When the gas-phase dissociative electron attachment e⁻ + SbMe2(NiPr2) → SbMe(NiPr2)⁻ + CH3 is calculated with ωB97M-V//ωB97X-D3(BJ) (remark: not checked against measurements), the thermodynamic threshold energy at 0 K is 1.47 eV.
We ran r2SCAN + T-matrix and Boltzmann transport on a substitutional iodine dopant in elemental silicon-I (1 × 10²⁰ cm⁻³ defects in the +2 charge state, 1 unpaired electron each, at 300 K in the relaxation time approximation, excluding scattering by free carriers) (remark: this method missed its lab check on dopants that give free carriers; leaves out scattering by the defect's spin or reorientation) and found that its phonon frequency at 50% cumulative lattice thermal conductivity is 1.5 THz and its MFP at the 50% point of the phonon thermal conductivity accumulation function is 440 nm.
When the MoO<sub>2</sub>Br<sub>2</sub>* → MoO<sub>2</sub>Br* + Br* step on Mo<sub>3</sub>Si(110) with Si termination and 7.4 Br per nm² preadsorbed (slab area 1.35 × 10⁻¹⁴ cm² per cell) is calculated with harmonic transition-state theory on rev-vdW-DF2 (remark: this method missed its lab check on clean surfaces' barriers; only an estimate, as no saddle converged; may be too fast, as any rise to the separated fragments isn't counted), the decadic logarithm of the forward rate coefficient in s⁻¹ at 200 °C is -4.4, the decadic logarithm of the forward rate coefficient in s⁻¹ at 300 °C is -1.9, the decadic logarithm of the forward rate coefficient in s⁻¹ at 400 °C is -0.1 and the log10(reaction probability per collision from the gas) at 300 °C, site blocking by the layer ignored is -16.0.
We ran r2SCAN+rVV10 on the ligand transfer F* + B(CH3)3 → CH3* + BF(CH3)2, which hands CH3 to a top Hf atom (originally bonded to 6 F) on HfF<sub>4</sub> in the amorphous phase (periodic surface cell, 1.39 nm² in area) (remark: one site of one small amorphous model) and found that its ZPE correction to the activation energy from the adsorbed state is 0.01 eV, its zero-point correction to the apparent activation barrier, measured from the separated reactants is 0.06 eV, its zero-point energy change upon adsorption prior to reaction is 0.05 eV and its ZPVE correction to ΔE<sub>rxn</sub> (separated products relative to separated reactants) is -0.03 eV.
When the reaction Al(CH3)2Cl2* → Al(CH3)2Cl* + Cl* on Al/Cu-terminated η2-CuAl(001) (axes b < c < a) is calculated with optB88-vdW//rev-vdW-DF2 (remark: the same calculation in rev-vdW-DF2 missed its lab check; no saddle, as the path falls straight to the products), the ΔE<sub>max</sub> of the proposed path vs. adsorbed reactant is 0.01 eV.
We ran PBEsol on HSE06 geometries on a complex of a missing nitrogen atom and silicon substituting for aluminum in w-aluminium nitride (charge -3, spin 1/2, about Cs symmetry, nucleus: Al with 4 N at 1.83 to 2.03 Å, 2.77 Å from the atom with the most spin) (remark: the isotropic part lacks core polarization) and found that its isotropic ²⁷Al HFCC is -4.59 MHz and its ²⁷Al anisotropic hyperfine constant b (A∥ = a + 2b) is 0.15 MHz.
We ran HSE06 on r2SCAN geometries on an O atom (bonded to 3 In and 1 Ga at 1.83 to 2.55 Å) in amorphous In-Ga oxide (In:Ga = 3:1) (defect-free, quenched sample 7) (remark: such values missed their lab check; a learned potential made the glass) and found that its ¹⁷O quadrupole coupling constant (C_Q) is 2.94 MHz.
When near-interface Ga vacancy in a pseudomorphic In<sub>0.5</sub>Ga<sub>0.5</sub>As/InP(001) heterostructure (8.1 Å into the In0.5Ga0.5As from interface 1, at a site bonded to 4 As, Fermi level at the VBM of In0.5Ga0.5As, against α-Ga) is calculated with HISS (remark: one site in one model; a hybrid's energy for a metal is a doubtful reference; not checked against measurements), the defect formation energy in charge state -2 is 5.15 eV and the defect formation energy in charge state -3 is 5.84 eV.